First-principles data

formula  case  method  net charge of the reacting In atom from Bader analysis of the transition state [e]  net charge of the reacting C atom from Bader analysis of the transition state [e]  net charge of the reacting As atom from Bader analysis of the transition state [e]  net charge of the reacting H atom from Bader analysis of the transition state [e]
otherwise clean InP(110)  reaction AsH2C(CH3)3(g) + CH3* → AsHC(CH3)3* + CH4(g) (exchange with a surface group; the molecule's H atom bonds to the surface group's C atom, and the rest of the molecule stays on the surface) at a surface In atom, a neighbouring P bears H, 1.47 nm² cell  r²SCAN+rVV10  1.05  -0.42  0.31  0.15